Simulation summary

Compound  Symmetry  Method  Remark  Result
triclinic Ir₃MgLa₅O₁₆  P1̄  DFT-HSE06  -  calculated minimum direct band gap 1.19 eV
orthorhombic AmCoCsS₃  Cmcm  DFT-HSE06  -  calculated minimum direct band gap 1.05 eV
LiPbNpBr6  P-31c  DFT-HSE06  -  calculated minimum direct band gap 3.40 eV
orthorhombic MgDyCsTe₃  Cmcm  DFT-HSE06  4f levels left out  calculated minimum direct band gap 2.48 eV; calculated E_gap with SO coupling 2.11 eV; calculated lowest direct bandgap including spin-orbit interaction 2.22 eV